DFT results

CePrBr5 (space group P21/m) / r²SCAN+rVV10 / Ce–Br nearest-neighbor distance 2.98 Å / Pr–Br nearest-neighbor distance 3.02 Å
PbTaF$_7$ (space group P2$_1$/m) / r2SCAN / mean Bader basin volume V$_{Bader}$ of Pb 20.0 Å³ / mean Bader basin volume V$_{Bader}$ of Ta 8.6 Å³ / mean Bader basin volume V$_{Bader}$ of F 13.3 Å³
Ni$_2$IrCu$_2$Zn$_2$ (space group C2/m) / r2SCAN / absorption cross section per unit volume of a small sphere in water from 400 to 700 nm 15 μm²/μm³ / absorption cross section per unit volume of a small sphere in water from 700 to 1350 nm 3.7 μm²/μm³
CsRbHfF$_6$ (space group P-31c) / r2SCAN / Cs 5p orbital occupancy per atom 6.0 / centre of gravity of the occupied Cs 5p states with respect to the top of the valence band -3.93 eV / Rb 4p orbital occupancy per atom 6.0 / centre of gravity of the occupied Rb 4p states with respect to the top of the valence band -6.42 eV / Hf 5d orbital occupancy per atom 1.5 / centre of gravity of the occupied Hf 5d states with respect to the top of the valence band -1.76 eV
Mn$_2$Fe (space group P-62m) / r2SCAN / DOS at E$_F$ 0.36 per eV per atom
C$_{14}$H$_{14}$ClNO$_6$ (space group P-1) / r²SCAN+rVV10 / C 2p orbital occupancy per atom 2.6 / centre of gravity of the occupied C 2p states with respect to the top of the valence band -5.53 eV / H 1s orbital occupancy per atom 0.6 / centre of gravity of the occupied H 1s states with respect to the top of the valence band -6.00 eV / O 2p orbital occupancy per atom 4.4 / centre of gravity of the occupied O 2p states with respect to the top of the valence band -4.42 eV
K$_3$Er$_3$NpS$_8$ (space group R-3m) / r²SCAN+rVV10 shifted to the HSE06 gap / RI (long-wavelength limit) 2.09 / high-frequency dielectric constant ε$_∞$ 4.36 / index of refraction n for 589 nm light 2.16 / long-wavelength Δn 0.140 / birefringence at 589 nm 0.170 / V$_d$ 19
In$_5$Bi$_3$ (space group I4/mcm) / r²SCAN+rVV10 / average net Bader charge per In atom 0.22 e / average net Bader charge per Bi atom -0.36 e